DFT results

[HSE06 hybrid DFT] C₂₆H₄₀FeN₂O₂ in P1̄: theoretical band gap E_g = 5.0 eV
[HSE06 hybrid DFT] Cd₂RaP₂ in P3̄m1: theoretical band gap E_g = 1.2 eV
[HSE06 hybrid DFT] KCuInCl6 in C2: theoretical band gap E_g = 2.9 eV
[r2SCAN meta-GGA] Ga₅Zn₂La in Immm: theoretical band gap E_g = 0.0 eV
[HSE06 hybrid DFT] FeKF₄ in Cmcm: theoretical band gap E_g = 4.9 eV
[r2SCAN meta-GGA] CuPt₃Pd₄ in C2/m: theoretical band gap E_g = 0.0 eV
[HSE06 hybrid DFT] Ba2LaInTe5 in Cmc21: theoretical band gap E_g = 1.3 eV
[HSE06 hybrid DFT] Ni2ZrSn in Fm-3m: theoretical band gap E_g = 0.0 eV; vs experimental value: band gap 0 eV (Heusler, a metal, no gap)
[HSE06 hybrid DFT] AlAs₃O₉ in Cc: theoretical band gap E_g = 4.9 eV
[HSE06 hybrid DFT] C₆H₂₄N₄O₈ in P1̄: theoretical band gap E_g = 6.2 eV
[HSE06 hybrid DFT] Pb₂AsI in R3̄m: theoretical band gap E_g = 0.0 eV
[HSE06 hybrid DFT] alluaudite-type AgCo₃H₂P₃O₁₂: theoretical band gap E_g = 4.4 eV
[r2SCAN meta-GGA] Al₅Ag₇Sr in Imm2: theoretical band gap E_g = 0.0 eV
[HSE06 hybrid DFT] Ti₄MnTe₈ in C2/m: theoretical band gap E_g = 0.0 eV
[HSE06 hybrid DFT] Ag6ReCl12 in R-3: theoretical band gap E_g = 0.0 eV
[HSE06 hybrid DFT] C₁₃H₂₂O₂ in Cc: theoretical band gap E_g = 5.0 eV